Computed values

crystal & symmetry & method & result \\
\hline
ZrNbNi$_{6}$ & No. 187 & r2SCAN & average Bader volume of Zr 11.9 Å3; average Bader volume of Nb 12.7 Å3; average Bader volume of Ni 12.4 Å3 \\
CuC$_{10}$N$_{2}$H$_{6}$I$_{4}$Cl$_{2}$ & No. 2 & r²SCAN+rVV10 & N quadrupolar coupling constant C$_{Q}$ (absolute value) 2.55 MHz; highest nuclear quadrupole resonance frequency of nitrogen 2.04 MHz; electric field gradient (EFG) V$_{zz}$ at chlorine nuclei 12.8 ×10²¹ V/m²; EFG asymmetry parameter η at the Cl site 0.52; Cl quadrupolar coupling constant C$_{Q}$ (absolute value) 25.2 MHz; highest nuclear quadrupole resonance frequency of chlorine 13.2 MHz \\
GdYO2 & R-3m & r2SCAN & bulk resistivity times mean free path along the axis where the product is largest 579 ×10⁻¹⁶ Ω m² \\
Mg2NiSn2 & C2/m & r2SCAN & average net Bader charge per Mg atom 1.53 e; average net Bader charge per Ni atom -1.36 e; average net Bader charge per Sn atom -0.85 e \\
CaLaNi2Sb2 & P63/mmc & r2SCAN & Ca 3d PDOS at E$_{F}$ (states/eV/Ca atom) 0.18; La 5d PDOS at E$_{F}$ (states/eV/La atom) 0.30; La 4f PDOS at E$_{F}$ (states/eV/La atom) 0.057; Ni 3d PDOS at E$_{F}$ (states/eV/Ni atom) 0.65; Sb 5s PDOS at E$_{F}$ (states/eV/Sb atom) 0.011; Sb 5p PDOS at E$_{F}$ (states/eV/Sb atom) 0.34 \\
C$_{16}$H$_{2}$Br$_{2}$F$_{10}$N$_{4}$ & No. 2 & r2SCAN & r²SCAN energy gap without spin-orbit interaction 2.11 eV \\
SrCaSi & No. 129 & r2SCAN & hole eff. mass (ab plane) 0.71 mₑ; hole effective mass along the c axis 3.4 mₑ \\
La2PtZn & Amm2 & r2SCAN & width of the energy range where the principal components of Re ε differ in sign 0.00 eV; average interband dielectric loss factor ε″ over the 800–2500 nm band 47 \\
C$_{14}$H$_{4}$N$_{2}$O$_{8}$Zn$_{2}$ & No. 136 & r²SCAN+rVV10 & hole eff. mass (ab plane) 8.8 mₑ; hole effective mass along the c axis 25 mₑ \\
Ra$_{2}$NpAmO$_{6}$ & No. 225 & HSE06 & theoretical E$_{g}$^dir 2.59 eV \\
CaAuSi & No. 194 & r2SCAN & Ca magnetic moment 0.03 μ_B; Au magnetic moment 0.05 μ_B; Si magnetic moment 0.09 μ_B \\
Cs$_{2}$SrNpO$_{6}$ & No. 225 & r2SCAN & reflectance (λ = 450 nm) 24 %; reflectance (λ = 550 nm) 17 %; reflectance (λ = 633 nm) 13 %; reflectance (λ = 650 nm) 13 % \\